Calculated properties

When rock salt Al0.75Sc0.25N with Ca on 8.33% of the cation sites and Zr on 8.33% of the cation sites (stress-free, one quasi-random Al28Sc12Zr4Ca4N48 cell) is calculated with r²SCAN+rVV10, the average effective coordination number of Zr is 5.9, the average first-shell bond length of Zr is 2.185 Å, the average effective coordination number of N is 5.5 and the average first-shell bond length of N is 2.118 Å. We ran r²SCAN+rVV10 on the Ba5Zr4O13 member of the Ruddlesden-Popper homologous series (stress-free, space group Ccce) (remark: not checked against measurements; its symmetry isn't settled) and found that its effective CN of Zr atoms is 6, its max. Zr displacement from ideal site is 0.05 Å and its max. O displacement from ideal site is 0.05 Å. We ran r²SCAN+rVV10 on the 8-formula-unit BaZrO3 perovskite supercell with 1 Y substituted for Zr and 1 F for O (space group Cm, lowest-energy configuration sampled, fully relaxed at zero pressure) (remark: not checked against measurements) and found that its effective CN of Zr atoms is 5.9, its max. Zr displacement from ideal site is 0.11 Å, its average bond length d_av of Y is 2.195 Å, its min. Y bond length is 2.150 Å, its effective CN of Y atoms is 6 and its max. Y displacement from ideal site is 0.07 Å. We ran r²SCAN+rVV10 on the polar o-phase of ZrO2 (Pca2₁) (lattice-matched to the polar phase's (011) plane under 0% biaxial strain, in its own preferred orientation by energy) and found that its average effective coordination number of Zr is 6.8, its average first-shell bond length of Zr is 2.147 Å, its average effective coordination number of O is 3.4 and its average first-shell bond length of O is 2.145 Å. We ran r²SCAN+rVV10 on ferroelectric orthorhombic (Pca2_1) ZrO2 with 3.12% uncompensated oxygen vacancies (per O site) (pseudomorphic to the polar phase's (111) plane biaxially strained by 0%, adopting its own minimum-energy orientation, Zr32O62 cell) and found that its average effective coordination number of Zr is 6.5, its average first-shell bond length of Zr is 2.143 Å, its average effective coordination number of O is 3.4 and its average first-shell bond length of O is 2.142 Å.